Calculated properties

Task: estimate the r2SCAN result for CrNi15Sb4 in #11.
Answer: E_f -0.06 eV atom⁻¹

Task: estimate the r2SCAN+rVV10 result for LiZn3Ga in Cmcm.
Answer: E_f -0.12 eV atom⁻¹

Q: What does r2SCAN+U give for BaCaV2O7 in #14?
A: The E_f is -2.94 eV atom⁻¹.

Task: estimate the r2SCAN+rVV10 result for Mg2HfN2 in P-3m1.
Answer: E_f -1.28 eV atom⁻¹

Q: What does r2SCAN give for La3Ni4P4 in #71?
A: The E_f is -1.17 eV atom⁻¹.

Q: What does r2SCAN give for Li2Cd2O3 in #166?
A: The E_f is -1.57 eV atom⁻¹.

Task: estimate the r2SCAN result for Mg15NbSi16O48 in #8.
Answer: E_f -2.76 eV atom⁻¹

Task: estimate the r2SCAN result for YNi2As2 in #129.
Answer: E_f -0.85 eV atom⁻¹

Task: estimate the r2SCAN result for Pt6Cu2Al in P42/mnm.
Answer: E_f -0.42 eV atom⁻¹

Q: What does r2SCAN give for Mn13Ge2 in #2?
A: The E_f is -0.04 eV atom⁻¹.

Q: What does r2SCAN+rVV10 give for OsPS in #14?
A: The E_f is -0.58 eV atom⁻¹.

Q: What does r2SCAN give for Hf3Co8In in #156?
A: The E_f is -0.22 eV atom⁻¹.

Q: What does r2SCAN+rVV10 give for HfZr3 in #194?
A: The E_f is 0.01 eV atom⁻¹.

Q: What does r2SCAN give for NdMnO3 in #62?
A: The E_f is -2.98 eV atom⁻¹.

Q: What does r2SCANh give for ZnGeTeO6 in #149?
A: The E_f is -1.44 eV atom⁻¹.

Q: What does r2SCAN give for monoclinic double perovskite Sr2SmNbO6?
A: The E_f is -3.33 eV atom⁻¹.

Task: estimate the r2SCAN result for TiNiZn2 in F-43m.
Answer: E_f -0.31 eV atom⁻¹

Q: What does r2SCAN+rVV10 give for ThNF in #166?
A: The E_f is -3.18 eV atom⁻¹.

Task: estimate the HSEsol result for Hf15VO32 in #8.
Answer: E_f -3.55 eV atom⁻¹

Q: What does r2SCAN give for Sm2Mo3O12 in C2/c?
A: The E_f is -2.72 eV atom⁻¹.
Measurements on Sm2Mo3O12 (orthorhombic, Pba2) find a formation enthalpy of -4276 kJ/mol.

Task: estimate the r2SCAN result for TiRhZn in #164.
Answer: E_f -0.59 eV atom⁻¹

Q: What does HSEsol give for Tl24SrHg7Br40 in #119?
A: The E_f is -0.83 eV atom⁻¹.

Q: What does r2SCAN+rVV10 give for AlTeBr in #62?
A: The E_f is -0.87 eV atom⁻¹.

Task: estimate the r2SCAN+rVV10 result for RbTa(PO4)2 in #12.
Answer: E_f -2.70 eV atom⁻¹